Computed values

Crystal & Symmetry & System & Method & Remark & Result \\
\hline
trigonal TiHf$_4$NbC$_6$ & P3m1, trigonal & - & optB88-vdW & - & near-Fermi-level density of states (DOS, window half-width ≈ 0.4 eV) 0.210 states/eV per atom \\
Mo3Al8 & C2/m & Pb substituting for Al (site 4 of 4), 1 in 24 & r2SCAN+SOC & - & near-Fermi-level density of states (DOS, window half-width ≈ 0.4 eV) 0.171 states/eV per atom \\
tetragonal NpAu$_2$Si$_2$ & I4/mmm, tetragonal & (100) surface, d$_{slab}$ = 4.2 Å & LDA & - & magnetic moment per atom 0.81 Bohr magnetons per atom \\
cubic ReAl$_{12}$ & Im-3, cubic & (001) surface, d$_{slab}$ = 3.7 Å & LDA & - & near-Fermi-level density of states (DOS, window half-width ≈ 0.2 eV) 0.575 states/eV per atom \\
orthorhombic LaLu$_2$AlO$_6$ & Pmn2$_1$, orthorhombic & (110) surface, d$_{slab}$ = 9.3 Å & r²SCAN & - & conduction band minimum below the vacuum level 1.45 eV \\
CuSnBiTe3 & P21/m & (010) surface, 8.5 Å film & PBEsol & - & ionization potential 4.72 eV \\
tetragonal FeRh$_2$Al$_3$ & P4/mmm, tetragonal & - & PBEsol+DMFT & - & largest screened d-shell local moment in the paramagnetic phase 0.408 Bohr magnetons; largest instantaneous d-shell magnetic moment 1.662 Bohr magnetons; quasiparticle mass enhancement factor m*/m$_b$ 1.437 \\
trigonal Ba$_3$ScTi$_2$O$_9$ & P-3m1, trigonal & neutral missing titanium atom, pure-element reservoirs, 30-atom supercell & MACE-MPA-0 (machine-learned potential) & - & formation energy E$_f$ 14.47 eV \\
cubic Na$_3$LiTi$_4$Ir$_4$Sn$_4$ & P-43m, cubic & - & PBEsol & - & mean atomic volume 16.2 Å³ per atom \\
orthorhombic Ru$_2$InPb$_3$ & Fmmm, orthorhombic & - & optB86b-vdW & doubtful: it includes the strain energy of another functional's geometry & formation energy referenced to the P4/mmm phases of RuIn$_2$ and RuPb$_2$ 13.43 meV atom⁻¹ \\
monoclinic WCr$_5$ & C2/m, monoclinic & (100) surface, d$_{slab}$ = 8.6 Å & r²SCAN & - & mean nearest-neighbour distance 2.386 angstrom; film thickness (nucleus to nucleus) 7.043 angstrom; shortest interatomic contact 2.237 angstrom \\
ScNbSi & I4/mmm & - & SevenNet-0 (machine-learned potential) & - & lowest optical phonon frequency at Γ (imaginary shown as negative) 135.8 cm⁻¹ \\